First-principles data

Formula	Symmetry	Case	Theory	Remark	Result
TaCo4Cu	F-43m	Li substituting for Cu, 1 in 4	PBEsol	-	ΔE<sub>sub</sub> 0.14 eV
In<sub>4</sub>S<sub>3</sub>Se<sub>3</sub>	C2, #5	P<sub>Se</sub> center (site 2 of 2), 1-in-9 replacement	HSE06	-	calculated max. energy gap near E<sub>F</sub> 0.371 eV; calculated gap between the highest occupied and lowest unoccupied levels 0.000 eV
TiRu<sub>2</sub>Ni<sub>3</sub>Al<sub>4</sub>(110) surface	P4mm, #99	film 8.4 angstroms in thickness	HSE06	doubtful: it includes the strain energy of another functional's geometry	γ<sub>surf</sub> 2.07 J m⁻²
Ti<sub>3</sub>MoGa<sub>2</sub>	P4/mmm, #123	In<sub>Ga</sub> center, 1-in-8 replacement	PBEsol	-	ΔE<sub>sub</sub> 0.76 eV
HfZr<sub>4</sub>C<sub>5</sub>	C2/m, #12	Ti<sub>Zr</sub> center (site 1 of 2), 1-in-12 replacement	PBEsol	-	average DOS within approximately ±0.4 eV of the Fermi level 0.161 states/eV per atom
SrPuO4	R-3m	Ta substituting for Pu, 14.3% Ta	HSEsol	-	total spin moment per cell 11 μB; maximum spin magnetic moment on a single atom 2.580 μB
CsAgSnCl<sub>6</sub>	P312, #149	Xe<sub>i</sub><sup>0</sup> center, 27-atom simulation cell	revM11	-	calculated max. energy gap near E<sub>F</sub> 8.876 eV; calculated gap between the highest occupied and lowest unoccupied levels 8.876 eV
CaRh<sub>3</sub>Ga<sub>2</sub>	P6/mmm, #191	V<sub>Rh</sub><sup>0</sup> center, 36-atom simulation cell	LDA	-	average DOS within approximately ±0.4 eV of the Fermi level 0.583 states/eV per atom
RbK2Bi	P-6m2	-	PET-MAD-S 1.6 (machine-learned potential)	-	second-order elastic constant C<sub>44</sub> 5.82 GPa; ν (Hill average) 0.242; polycrystalline longitudinal elastic wave velocity v<sub>l</sub> 2.486 km/s; isotropic aggregate V<sub>S</sub> 1.451 km/s; Debye temperature from elastic constants 132.5 K
Au<sub>7</sub>Ag<sub>2</sub>(0001) surface	P-31m, #162	film 14.2 angstroms in thickness	LDA	doubtful: it includes the strain energy of another functional's geometry	γ<sub>surf</sub> 1.28 J m⁻²
MgScPd<sub>6</sub>	P4/mmm, #123	Mg<sub>Sc</sub><sup>0</sup> center, 32-atom simulation cell	r²SCAN	-	average DOS within approximately ±0.4 eV of the Fermi level 0.780 states/eV per atom
Au4Si	-	(110) film, about 8 Å thick	r²SCAN	doubtful	average DOS within approximately ±0.2 eV of the Fermi level 0.205 states/eV per atom